O vacancy near the amorphous La$_2$O$_3$/amorphous SiO$_2$ interface, 5.9 Å into the amorphous SiO2 from interface 1, total charge 0, reaction: Si-Si + H2O → Si-OH + H-Si / DFT-HSE06 (remark: one path at one site in one model; not checked against measurements) / ΔE$_{IS}$ vs. neutral site + H$_2$O(g) -0.28 eV / energy of the transition state with respect to the neutral site plus free H$_2$O 0.92 eV / FS energy referenced to the separated reactants, neutral site and gas-phase H$_2$O -1.33 eV
O vacancy near the interface of SiO$_2$ on the (0001) and (000-1) faces of 4H-SiC, 2.6 Å into the amorphous SiO2 from interface 2, the C face, (000-1), of 4H-SiC against SiO2, total charge 0, reaction: Si-Si + H2O → Si-OH + H-Si / DFT-HSE06 (remark: one path at one site in one model; an end point may not be fully relaxed; the reactants have a lower arrangement; not checked against measurements) / ΔE$_{IS}$ vs. neutral site + H$_2$O(g) 0.16 eV
regular Si-O bond near the interface of HfO2/nitrided SiO2 on Si(001), 1.4 Å into the amorphous SiO2 from interface 2, the first interface of SiO2 with HfO2, total charge 0, reaction: Si-O + H2O → Si-OH + H-O / RPBE (remark: one path at one site in one model; the reactants have a lower arrangement; not checked against measurements) / ΔE$_{IS}$ vs. neutral site + H$_2$O(g) 0.35 eV
regular Si-O bond adjacent to the HfO$_2$/Si(001) interface, 0.4 Å into the Si from interface 1, the upper (001) face of Si against HfO2, total charge 0, reaction: Si-O + H2O → Si-OH + H-O / RPBE (remark: one path at one site in one model; the bonds that change differ from those named; not checked against measurements) / ΔE$_{IS}$ vs. neutral site + H$_2$O(g) 0.82 eV / energy of the transition state with respect to the neutral site plus free H$_2$O 2.21 eV / FS energy referenced to the separated reactants, neutral site and gas-phase H$_2$O 1.39 eV
regular Zr-O bond near the interface of an orthorhombic Hf$_{0.5}$Zr$_{0.5}$O$_2$(100) film on amorphous SiO$_2$, 0.6 Å into the orthorhombic Hf0.5Zr0.5O2 from interface 1, total charge 0, reaction: Zr-O + H2O → Zr-OH + H-O / HISS (remark: one path at one site in one model; not checked against measurements) / ΔE$_{IS}$ vs. neutral site + H$_2$O(g) 0.03 eV / FS energy referenced to the separated reactants, neutral site and gas-phase H$_2$O -0.44 eV
a regular Hf-O bond near the interface of HfO2 on Ge(001), 1.8 Å into the amorphous HfO2 from interface 1, the upper (001) face of Ge against HfO2, total charge 0, reaction: among the atoms of Hf-O + H2O, a step that breaks Ge-Ge, O-Hf, O-Hf, Hf-O and O-H and forms Ge-O, Hf-O, Hf-O and O-H / DFT-HSE06 (remark: one path at one site in one model; an end point may not be fully relaxed; the path dips below its start; not checked against measurements) / ΔE$_{IS}$ vs. neutral site + H$_2$O(g) -0.40 eV